First-principles data

orthorhombic barium magnesium fluoride (010) covered by cubic indium monotelluride (100) was studied in r2SCAN+rVV10 with HSE06 band edges (remark: this method failed a lab check: a barrier's change between two metals on one substrate), where its Ec − EF at the interface equals 3.59 eV and its EF − Ev at the interface equals 5.87 eV.
Within r2SCAN with hybrid band edges, a Ho0.7Si0.3O1.65/4H-SiC gate stack (remark: a learned potential made the glass; this method failed a lab check: barrier for electrons; 4f levels left out) is found to have a conduction-band edge of Ho0.7Si0.3O1.65 above that of 4H-SiC of 1.039 eV.
the hafnium–In2AsP(001) interface was studied in r2SCAN with HSE06 band edges (remark: this method failed a lab check: a barrier's change between two contacts on one III–V crystal; this method failed a lab check: a barrier's change between two nitrides or other such compounds on Si or Ge), where its Ec − EF at the interface equals -0.11 eV and its EF − Ev at the interface equals 0.86 eV.
Within r2SCAN with hybrid band edges, amorphous B0.9Zn0.1O1.45 on Si (remark: a learned potential made the glass; this method failed its lab check) is found to have a conduction-band edge of B0.9Zn0.1O1.45 above that of Si of 3.129 eV and a valence-band edge of Si above that of B0.9Zn0.1O1.45 of 5.066 eV.
Within r2SCAN+rVV10 with HSE06 band edges, ML antimonene on a tungsten(100) electrode (remark: the sheet didn't stay whole; this method failed a lab check: a barrier's change between two contacts, against spectra) is found to have an Ec − EF at the interface of 1.14 eV and an EF − Ev at the interface of 0.33 eV.
the MgY–InGaAs2(110) interface was studied in r2SCAN with HSE06 band edges (remark: this method failed its lab check), where its Ec − EF at the interface equals -0.01 eV and its EF − Ev at the interface equals 0.53 eV.
the nickel monosilicide–SiGe(110) interface was studied in r2SCAN with HSE06 band edges, where its Ec − EF at the interface equals 0.63 eV and its EF − Ev at the interface equals 0.40 eV.
the nickel monoboride–4H-SiC(0001) interface was studied in r2SCAN with HSE06 band edges (remark: this method failed its lab check), where its Ec − EF at the interface equals 1.93 eV and its EF − Ev at the interface equals 1.20 eV.
Within r2SCAN with hybrid band edges, a La0.8Al0.2O1.5/gallium nitride gate stack (remark: a learned potential made the glass; this method failed a lab check: barrier for electrons) is found to have a conduction-band edge of La0.8Al0.2O1.5 above that of GaN of 1.833 eV.
Within r2SCAN+rVV10 with HSE06 band edges, I4/mmm NbPd3(101) on Cmcm CaPtO3(010) (remark: this method failed a lab check: a barrier's change between two metals on one substrate) is found to have an Ec − EF at the interface of 0.58 eV and an EF − Ev at the interface of 2.53 eV.
Within r2SCAN+rVV10 with HSE06 band edges, monolayer arsenene on Cd(10-10) (remark: this method failed a lab check: a barrier's change between two contacts, against spectra) is found to have an Ec − EF at the interface of 0.618 eV and an EF − Ev at the interface of 1.487 eV.
Within r2SCAN with HSE06 band edges, the Zr3Cu4Si2–silicon(111) interface (remark: this method failed its lab check) is found to have an Ec − EF at the interface of 0.04 eV and an EF − Ev at the interface of 1.08 eV.